Computed values

Within AM05, Ga2ZnSe4 (Ama2, No. 40) is found to have a calculated bandgap energy of 0.96 eV. Measurements on Ga2ZnSe4 (phase not stated) find a band gap of 2.2 eV (298 K, approximate; structure uncertain).
Within GGA-PBE, Ti2ZrHfBa4O12 (Amm2, No. 38) (biaxial ε_∥ = -1%, (100) plane) is found to have a cell length a of 8.217 angstrom, a b lattice parameter of 8.182 angstrom, a c lattice constant of 8.332 angstrom, a density of 6.562 g/cm³, an average nearest-neighbor distance of 2.144 angstrom and a shortest bond length from Zr to its first coordination sphere of 2.049 angstrom.
Within SCAN, AlB3N4 (P-4m2) (+3% biaxial strain in the (110) plane, other dimensions held) is found to have a calculated direct band gap of 4.001 eV.
WVS3Se (P3m1, No. 156) (keeping the NbWS3Se lattice) was studied in DFT-LDA, where its net magnetic moment μ equals 0.12 μB per atom.
Within r²SCAN, VNbO5 (Cm, No. 8) (shear strain of +2.25% between the [010] and [100] directions) is found to have an E_strained − E_unstrained of 0.498 meV per atom and a τ_shear of 0.552 GPa.
Within TPSS, MgBaAg2P2O8 (P-3m1, No. 164) (remark: doubtful: it includes the strain energy of another functional's geometry) is found to have an E_form of -2.11 eV atom⁻¹.
Within DFT-LDA, ScYSi2O7 (C2, No. 5) (biaxial ε_∥ = -1.5%, (001) plane) is found to have a m_e* of 1.88 m0.
SiGe (R-3m) was studied in GGA-PBE, where its calculated direct band gap equals 0.808 eV.
Ni3CdO4 (Pm-3m, No. 221) (uniaxial strain ∥ [111]: -0.5%) was studied in GGA-PBE, where its calculated bandgap energy equals 0.00 eV.
Within GGA-PBE, Al2Ga2AsPSb2 (Pm) is found to have an atomic volume of 26.1 A^3/atom.
W2MoVS8 (Pmm2) was studied in GFN1-xTB (tight binding), where its lowest Γ-point phonon frequency excluding acoustic modes (imaginary reported as negative) equals 20.06 cm-1.
Within GGA-PBEsol, NiFe2 (C2/m, No. 12) ((001) biaxial strain, ε_∥ = +1%, ε_⊥ = 0) is found to have an average nearest-neighbor distance of 2.472 angstrom, a shortest bond length from Fe to its first coordination sphere of 2.472 angstrom and a maximum distance from Fe to its first-shell neighbors of 2.578 angstrom.